{"formula": "FeNi2", "sg": "#189", "case": "(10-10) facet, 11.7 Å thick layer", "xc": "HSE06 hybrid DFT", "remark": "doubtful: the cells may be in different spin or electronic states, so their differences needn't come from the stated change", "density of states within about 0.2 eV of the Fermi level [states/eV per atom]": 0.342, "spin polarisation near the Fermi level [%]": -30.98, "largest spin moment on one atom [μB]": 3.346}
{"formula": "LaCuAlSi2", "sg": "#119", "case": "(100) facet, 4.1 Å thick layer", "xc": "DFT (PBEsol)", "remark": "doubtful", "density of states within about 0.2 eV of the Fermi level [states/eV per atom]": 0.721}
{"formula": "TaTiSi2", "sg": "#166", "case": "(11-20) facet, 7.1 Å thick layer", "xc": "r2SCAN meta-GGA", "density of states within about 0.2 eV of the Fermi level [states/eV per atom]": 0.702}
{"formula": "SrPd2In", "sg": "#194", "case": "(10-10) facet, 4.0 Å thick layer", "xc": "DFT (PBEsol)", "remark": "doubtful", "density of states within about 0.2 eV of the Fermi level [states/eV per atom]": 0.552}
{"formula": "tin arsenide (SnAs)", "sg": "#194", "case": "(10-10) facet, 13.7 Å thick layer", "xc": "HISS", "density of states within about 0.2 eV of the Fermi level [states/eV per atom]": 0.260}
{"formula": "Zn7Al", "sg": "#139", "case": "(100) facet, 5.8 Å thick layer", "xc": "HSE06 hybrid DFT", "remark": "doubtful", "density of states within about 0.2 eV of the Fermi level [states/eV per atom]": 0.305}
{"formula": "Ti6TaIn5", "sg": "#65", "case": "(010) facet, 6.6 Å thick layer", "xc": "HSE06 hybrid DFT", "density of states within about 0.2 eV of the Fermi level [states/eV per atom]": 1.069}
{"formula": "Ba3Al2GeSi", "case": "slab cut parallel to the (100) plane, thickness t ≈ 11 Å (ordered-cell indices), Mg substitution at the outermost Al sites", "xc": "DFT (PBEsol)", "density of states within about 0.2 eV of the Fermi level [states/eV per atom]": 0.748}
{"formula": "SnAsTe3", "sg": "R3m", "case": "sheet, 1 layer", "xc": "HSE06 hybrid DFT", "density of states within about 0.2 eV of the Fermi level [states/eV per atom]": 0.430}
{"formula": "MgAu2Sn", "sg": "#225", "case": "(110) facet, 9.5 Å thick layer", "xc": "r2SCAN meta-GGA", "density of states within about 0.2 eV of the Fermi level [states/eV per atom]": 0.337}
{"formula": "ZrFeSb", "sg": "P63mc", "xc": "HSE06 hybrid DFT", "density of states within about 0.2 eV of the Fermi level [states/eV per atom]": 0.312, "spin polarisation near the Fermi level [%]": -39.43, "largest spin moment on one atom [μB]": 2.655}
{"formula": "CrNbCN", "sg": "#160", "xc": "TM", "density of states within about 0.2 eV of the Fermi level [states/eV per atom]": 0.261, "mean Fermi velocity [10⁵ m/s]": 4.574, "spin polarisation near the Fermi level [%]": -40.30, "largest spin moment on one atom [μB]": 2.110}
{"formula": "Y3CuZn2", "sg": "#123", "case": "(101) facet, 9.9 Å thick layer", "xc": "r2SCAN meta-GGA", "density of states within about 0.2 eV of the Fermi level [states/eV per atom]": 0.879}
{"formula": "SrCaAuZn", "sg": "#38", "case": "(010) facet, 6.5 Å thick layer", "xc": "PBEsol+D3", "density of states within about 0.2 eV of the Fermi level [states/eV per atom]": 0.737}
{"formula": "MgPt3", "sg": "#221", "case": "(111) facet, 11.3 Å thick layer", "xc": "r2SCAN+D3(BJ)+SOC", "density of states within about 0.2 eV of the Fermi level [states/eV per atom]": 0.842}
{"formula": "ZrPtPdIn", "sg": "#216", "case": "(110) facet, 6.9 Å thick layer", "xc": "mBEEF", "density of states within about 0.2 eV of the Fermi level [states/eV per atom]": 0.521}